Calculated properties

## monoclinic IrTa2Ge2 [C2/m]
DFT-LDA results
mean density of states in a window of roughly ±0.2 eV centred on E_F: 0.435 states/eV per atom

## CaZn2As2 [P4/nmm], on the lattice of CaCu2As2
r2SCAN meta-GGA results
average nearest-neighbor distance: 2.574 Å
average first-shell bond length around the Zn site: 2.474 Å